Computed values

Task: estimate the v2-sregTM result for Zr2PdPtGe2 (Pmc21).
Answer: mean density of states in a window of roughly ±0.4 eV centred on EF 0.295 states/eV per atom

Q: What does DFT-r2SCAN give for a (110) thin film of Zr4N (slab thickness of about 11 Å)?
A: The mean density of states in a window of roughly ±0.2 eV centred on EF is 0.902 states/eV per atom.